La-Sc-Ag-Ga compound LaScAgGa, film with its surfaces parallel to the (110) planes, thickness ≈ 13 Å | HSE | work function Φ: 3.16 eV
MgAg2Cu [I4/mmm], (100) surface, 4.0 Å film | TM (remark: doubtful) | work function Φ: 3.94 eV
Ta-Ru-Co compound TaRuCo2 [I4/mmm, #139], (100) surface, 9.2 Å thick film | v2-sregTM | work function Φ: 4.58 eV
Mg-Pd-Ga compound MgPd2Ga [Fm-3m, #225], (110) surface, 6.5 Å thick film | GGA-PBEsol (remark: doubtful) | work function Φ: 4.40 eV
TaNb2Ge6 (tantalum niobium germanide) [C222, #21], (001) surface, 20.2 Å thick film | rev-vdW-DF2 | work function Φ: 4.41 eV
Sc2CuGe2 (scandium copper germanide) [C2/m, #12], (010) surface, 8.1 Å thick film | r²SCAN | work function Φ: 4.04 eV
ordered YGa1.5Al1.5 [R-3m, #166], (0001) surface, 9.3 Å thick film | r²SCAN | work function Φ: 3.60 eV
ordered Ta0.5Nb0.5W0.5Mo0.5 [P4mm, #99], (110) surface, 11.3 Å thick film | HSE | work function Φ: 4.71 eV
ordered ScTe0.5S0.5 [P63/mmc, #194], (11-20) surface, 9.5 Å thick film | GGA-PBEsol | work function Φ: 3.34 eV
TaGe (tantalum germanide) [P213, #198], (001) surface, 12.7 Å thick film | MS-B86bl | work function Φ: 4.07 eV
NbPtSi (niobium platinum silicide) [Pnma, #62], (001) surface, 14.7 Å thick film | HSE | work function Φ: 4.58 eV
Ta-Pd compound Ta5Pd [P4/mmm, #123], (110) surface, 9.3 Å thick film | GGA-PBEsol | work function Φ: 4.69 eV
Ba-Pd-In compound BaPdIn [P-62m, #189], (10-10) surface, 13.4 Å thick film | r2SCAN+D3(BJ) | work function Φ: 1.97 eV
HfCrN (hafnium chromium nitride) [P4/nmm, #129], (100) surface, 9.3 Å thick film | GGA-PBEsol (remark: doubtful) | work function Φ: 3.80 eV
SrNbO3 (strontium niobium oxide) [Pnma, #62], (001) surface, 11.3 Å thick film | GGA-PBEsol | work function Φ: 2.84 eV
VPd [P4/nmm], (100) surface, 9.2 Å film | GGA-PBEsol | work function Φ: 4.30 eV
Pt4Sn [I4/m], (110) surface, 8.9 Å film | HSE | work function Φ: 4.97 eV
La-Ag-Zn compound La3Ag2Zn [P4/mmm, #123], (110) surface, 10.6 Å thick film | vdW-DF2 | work function Φ: 3.30 eV
YRe4Si2 (yttrium rhenium silicide) [P42/mnm, #136], (001) surface, 10.3 Å thick film | r²SCAN | work function Φ: 4.58 eV
Y2GeCl2, S substituting for Cl in a sheet, 1 in 14 | rev-vdW-DF2 (remark: doubtful) | work function Φ: 4.70 eV
Au4ZnGe (gold zinc germanide) [Fddd, #70], (010) surface, 6.7 Å thick film | GGA-PBEsol | work function Φ: 4.93 eV
Ta4Au, (001) film, about 11 Å thick ({110} on the underlying cubic axes), with V for the outermost Ta | mBEEF | work function Φ: 4.31 eV
YHfSb (yttrium hafnium antimonide), film with its surfaces parallel to the (100) planes, thickness: approx. 8 Å, indexing: ordered cell | r²SCAN | work function Φ: 3.77 eV
Ba-Pd-Al compound BaPd2Al5 [Immm, #71], (010) surface, 18.3 Å thick film | r2SCAN+SOC | work function Φ: 3.41 eV
Zr-Ta-Ag compound ZrTaAg [P4/nmm, #129], (100) surface, 6.8 Å thick film | GGA-PBEsol | work function Φ: 3.79 eV
Ag3Cu [P4/mmm], (110) surface, 6.0 Å film | r²SCAN | work function Φ: 4.28 eV
Ta-Nb compound Ta3Nb4 [I4/mmm, #139], (110) surface, 4.6 Å thick film | GGA-PBEsol | work function Φ: 4.57 eV
VP4 (vanadium phosphide) [C2/c, #15], (001) surface, 8.1 Å thick film | MS1 | work function Φ: 5.11 eV
Zr5Ru [C2/m], (100) surface, 5.1 Å film | r2SCAN+SOC | work function Φ: 3.53 eV
Ta6Nb5 [C2/m], (100) surface, 11.7 Å film | HSE | work function Φ: 3.44 eV
Ta-Rh-Ni-Zn compound TaRhNiZn [I-4m2, #119], (100) surface, 5.8 Å thick film | r²SCAN | work function Φ: 4.54 eV
Ba-Zn-Ga compound Ba5Zn4Ga [P4/mmm, #123], (110) surface, 11.3 Å thick film | DFT-LDA | work function Φ: 1.35 eV